Computed values

Al2SnS4 (P43212, #96); r2SCAN+rVV10; magnetic moment per atom: 0.00 μ_B/atom
Er4WN4 (P4/nmm, #129); r2SCAN meta-GGA; shear modulus of elasticity: 140 GPa; Young's modulus: 340 GPa
Hf2N2Po (P21/m, #11); r2SCAN meta-GGA (remark: another defect is cheaper); lowest antisite pair formation energy: 10.04 eV
Pr3RhTe4 (R3m, #160); r2SCAN+rVV10; formation energy: -1.38 eV per atom
Pb9Bi8Te9 (Amm2, #38), no spin; r2SCAN+rVV10; atomic volume: 34.5 Å³ per atom
CdBeF4 (I41/amd, #141); HSE06 hybrid DFT; theoretical VBM–CBM gap: 7.39 eV
Ti3CN (P3m1, #156); r2SCAN meta-GGA; D_calc: 4.83 g/cc; formation energy ΔE_cp relative to the most competing phases: 91 meV/atom; E_coh per atom: 6.52 eV per atom; density of states at the Fermi level: 0.43 per eV per atom
DyLuCu2O4 (P2/m, #10); optB86b-vdW (remark: 4f moments left out); magnetic moment per atom: 0.00 μ_B/atom
K5Mo4AsO16 (P-1, #2); r2SCAN meta-GGA; shear modulus of elasticity: 15 GPa; Young's modulus: 40 GPa
Hf2ZrPbB5 (P-6m2); r2SCAN meta-GGA; atomic volume: 12.6 Å³ per atom
sodium silicide (C2/c, #15); r2SCAN meta-GGA; D_calc: 1.81 g/cc; formation energy ΔE_cp relative to the most competing phases: -63 meV/atom; E_coh per atom: 2.95 eV per atom
10H-SiC (P3m1), (11-20) surface; band alignment (HSE06, as a correction to r2SCAN+rVV10); band-edge margin for hydrogen production at pH 7 with the HSE06 hybrid functional: 1.00 eV; OER driving force of photogenerated holes at pH 7 from HSE06: 1.03 eV; HSE06 limiting driving force for water splitting at pH 7 on the most stable surface: 1.00 eV
CaAl2O4 (P63); r2SCAN meta-GGA; formation energy: -3.31 eV per atom; vs measured: CaAl2O4 (P21/c): formation enthalpy = -3.4455 eV/atom (298 K)
LiMn31Si8B12(001) surface (Pm, #6); RPBE; ΔE_H (RPBE): -0.68 eV; E_ads of NH (RPBE): -0.99 eV; RPBE adsorption energy of H relative to that of NH: 0.31 eV
Ti2FeNi13Zn8Ga2Al4 (Amm2, #38); r2SCAN meta-GGA (remark: the magnetic order is undecided); magnetic moment per atom: 0.05 μ_B/atom
Fe2Co3Si (P-3m1, #164); r2SCAN meta-GGA; shear modulus of elasticity: 122 GPa; Young's modulus: 308 GPa
Zr2Si2SbTe (P4/nmm, #129); r2SCAN meta-GGA; formation energy: -0.77 eV per atom
AlVO(PO4) (C2/c, #15); HSE06 hybrid DFT; theoretical smallest direct gap: 4.18 eV; D_calc: 3.78 g/cc; formation energy ΔE_cp relative to the most competing phases: 66 meV/atom
Gd8Lu4Al17Si3O45N3 (P1, #1); an estimate of Ce³⁺'s light (r2SCAN+U ΔSCF and a learned potential's force constants); estimated Ce³⁺ Stokes shift: 0.34 eV; predicted full width at half maximum of each of the two Ce³⁺ emission sub-bands at 300 K: 255 meV
Sc2Si2Te3S3 (P1, #1); the study of doping limits (r2SCAN+rVV10, against HSE06's band edges); p-type doping limit relative to the valence band maximum: 0.27 eV; depth of the n-type pinning level below the bottom of the conduction band: -0.32 eV
gallium oxide(10-11) surface (P61, #169); r2SCAN meta-GGA (remark: may be polar); surface formation energy: 1.07 J/m^2
LaMoO4 (C2/c, #15); r2SCAN+U; shear modulus of elasticity: 55 GPa; Young's modulus: 144 GPa
CsHf8Ti16C16S12(0001) surface (P-6m2, #187), slab: large; r2SCAN meta-GGA; H adsorption energy (r2SCAN): -0.02 eV; r²SCAN adsorption energy of OH: 1.08 eV; E_ads(H) − E_ads(OH) (r²SCAN): -1.10 eV
PdPt3Bi4(10-11) surface (P-3m1, #164); DFT (PBEsol); work function Φ: 4.20 eV
chalcopyrite CuAlS2 (I-42d); r2SCAN meta-GGA; ion-clamped dielectric constant (r²SCAN): 5.99
RhV3O9 (P63/mmc, #194); r2SCAN meta-GGA; magnetic moment per atom: 0.00 μ_B/atom
Hg23Se3 (P3m1, #156); r2SCAN+rVV10; magnetic moment per atom: 0.00 μ_B/atom
RbSnSb (P63mc, #186); r2SCAN+rVV10; atomic volume: 38.2 Å³ per atom
TlSbTeO6 (P-31c), face: (0 0 1); r2SCAN meta-GGA; ⟨γ⟩_Wulff: 0.38 J/m^2; proportion of the equilibrium particle surface occupied by the dominant facet type: 62 %; flatness of the equilibrium crystal habit: 4.24; elongation of the Wulff polyhedron: 1; particle sphericity from the Wulff construction: 0.68; E_form (5 nm NP): -1.163 eV per atom
Y2ScSi2 (P4/mbm, #127); DFT (PBEsol); magnetic moment per atom: 0.00 μ_B/atom
Na2FeO4 (Cmcm); r2SCAN+U+rVV10; maximum atomic magnetic moment μ_max: 1.40 μB; μ_0M_s: 0.00 T; energy advantage of parallel spin alignment over the best alternative arrangement: -3 meV per magnetic atom
ScZrNbAl3 (R3m); r2SCAN meta-GGA; bulk modulus K: 111 GPa